{"compound": "HgS", "space_group": "I41/acd", "experiment": "HgS (phase not stated): cohesive energy 398.3 kJ/mol (enthalpy of atomisation at 298 K); HgS (trigonal, red, P3121): density 8.1 g/cm³ (293 K)", "method": "r2SCAN+rVV10", "D_calc [g cm⁻³]": 8.30, "atomisation energy per atom [eV per atom]": 2.09}